DFT results

Compound  Symmetry  System  Method  Remark  Energy of substitution [eV]
CaMg5Pt6  Cmmm  magnesium-site cadmium (site 2 of 3), on 1 of 15 sublattice sites  DFT-r2SCAN  -  0.8
Cl2I2Zr  P2/c  chlorine-site bromine, on 1 of 12 sublattice sites  r2SCAN+D3(BJ)  -  0.4
CdZn4O5  I-4m2  Ga substituting for Zn (site 1 of 2), 1 in 20  r2SCAN+rVV10  -  -0.8
L12 Fe3Ge  -  germanium-site copper, on 1 of 8 sublattice sites  DFT-PBEsol  -  0.6
D022 Pt3V  -  platinum-site gold (site 1 of 2), on 1 of 24 sublattice sites  r2SCAN+rVV10  -  0.5
Cr2Ir  Fd-3m  chromium-site antimony, on 1 of 16 sublattice sites  DFT-r2SCAN  -  2.3
InPd5Sb  P4/mmm  palladium-site zinc (12-fold site), on 1 of 20 sublattice sites  AM05  doubtful: it includes the strain energy of another functional's geometry  0.5
ordered ZnGe0.5Si0.5N2  I-4  germanium-site bismuth, on 1 of 4 sublattice sites  PET-OMat-S (machine-learned potential)  -  4.2
AlLu2O6Sc  R3  scandium-site hafnium, on 1 of 4 sublattice sites  DFT-r2SCAN  -  1.7
B2Rh5Sc2Ti  P4/mbm  boron-site phosphorus, on 1 of 8 sublattice sites  BLYP  doubtful: it includes the strain energy of another functional's geometry  0.0
Mg2Si  Fm-3m  Cr substituting for Mg, 1 in 32  DFT-PBEsol  -  1.6
CuF6NaRb2  Fm-3m  copper-site zinc, on 1 of 4 sublattice sites  PET-OMat-S (machine-learned potential)  -  -1.2
ordered W0.75Mo0.25S0.75Se1.25  Pm  molybdenum-site niobium, on 1 of 4 sublattice sites  DFT-r2SCAN  doubtful: it includes the strain energy of another functional's geometry  -0.7
ordered In0.125Ga0.875Te0.5S0.5  P3m1  tellurium-site iodine (site 2 of 4), on 1 of 12 sublattice sites  rVV10  -  0.2
CaO4Ti2  Cmcm  titanium-site lead, on 1 of 12 sublattice sites  DFT-r2SCAN  -  5.8
AsPtY  P6_3/mmc  yttrium-site lanthanum (site 1 of 2), on 1 of 12 sublattice sites  MS-B86bl  doubtful: it includes the strain energy of another functional's geometry  -0.2